Simulation summary

PBEsol on HSE06 geometries run on ZB InP, Mg_In-P_In associate, charge 0, spin 1/2, about C1 symmetry, nucleus: In with 4 P at 2.55 to 2.60 Å, 6.38 Å from the atom with the most spin (remark: rough, as it's sensitive to the k-mesh; the isotropic part lacks core polarization) finished: A_iso(¹¹⁵In) = 67.4 MHz, axial component of the ¹¹⁵In hyperfine tensor, (A∥ − a_iso)/2 = 3.51 MHz
LC-ωPBE-D3(BJ)/SMD//B3LYP-D4 run on reaction of HF with SiH2(GeH3)–GeH3 (model compound for SiGe) that cleaves the Si–Ge linkage in aqueous solution, 2 further explicit waters, etchant at 1 mol/L, associative path (remark: this method missed its lab check; the change with temperature is unreliable; ωB97M-V's barriers for Ge and SiGe are far above those from measured etch rates) finished: log10 of the per-bond transition state theory rate in s⁻¹ at 80 °C in 1 M etchant = -6.0
PBEsol with a finer k-mesh on r2SCAN+rVV10 geometries run on orthorhombic (Pca2_1) ZrO2(001) ferroelectric capacitor with Mo(110) electrodes at zero bias, 8 cation planes thick, bcc Mo strained to fit the film, abrupt single-domain model, polarization counted from cubic fluorite, with 1/2 F added for each outermost cation at its top interface, polarized toward the top interface (remark: the same calculation in HSE06 missed its lab check) finished: electron injection barrier at the electrode from which the polarization points away = 1.18 eV, electron injection barrier at the electrode to which the polarization points = 1.32 eV, Φ_p (P pointing away from the interface) = 2.65 eV, Schottky barrier for holes Φ_Bp (P toward the contact) = 2.51 eV
DLPNO-CCSD(T)/CBS//B3LYP-D4 plus ωB97M-V/SMD solvation run on bond-breaking attack by two HF on the Si–C bond of the low-k SiOCH model cluster Si(OH)2F–CH3 in water, 3 further explicit waters, etchant at 1 mol/L, its parts already together, a second alternative to the lowest path found, associative path (remark: this method missed its lab check) finished: largest free energy barrier at 25 °C measured from the reactants or any preceding minimum = 162.1 kJ mol⁻¹